Simulation summary

According to DFT (PBEsol), the neutral cadmium vacancy (site 5 of 7) in rhombohedral Cd7Se6Te in No. 160 (42-atom cell, from the pure elements) has a formation energy of 3.3 eV.
At the DFT (PBEsol) level, neutral hydrogen at an interstitial site in orthorhombic InAl4PAs4 in No. 44 (50-atom cell, from the pure elements) (remark: doubtful) shows a formation energy of 1.6 eV.
At the DFT (r2SCAN) level, neutral iridium on the boron site in orthorhombic iridium copper boride (IrCuB) in No. 43 (24-atom cell, from the pure elements) (remark: doubtful: it includes the strain energy of another functional's geometry) shows a formation energy of 4.9 eV.
At the DFT (r2SCAN) level, a neutral native niobium interstitial in triclinic hafnium niobium carbide (Hf2Nb2C3) in No. 2 (35-atom cell, from the pure elements) shows a formation energy of 6.6 eV.
At the PBEsol+D3(BJ) level, neutral aluminum on the gallium site (next to 2 As and 2 P) in monoclinic Ga4Al2P3As3 in No. 6 (24-atom cell, from the pure elements) (remark: doubtful: it includes the strain energy of another functional's geometry) shows a formation energy of -0.3 eV.
According to AM05, the neutral selenium vacancy (site 1 of 3) in monoclinic ordered CdS0.4Se0.6 in No. 8 (30-atom cell, from the pure elements) (remark: doubtful: it includes the strain energy of another functional's geometry) has a formation energy of 2.8 eV.
According to r2SCAN+SOC, neutral germanium on the silicon site in hexagonal Ta4C2SiGe in No. 187 (32-atom cell, from the pure elements) (remark: doubtful: it includes the strain energy of another functional's geometry) has a formation energy of 0.2 eV.
At the DFT (PBEsol) level, a neutral Ga-on-Sc antisite (site 1 of 2) in Sc2In3GaN6 in P3m1 (36-atom cell, from the pure elements) shows a formation energy of 4.0 eV.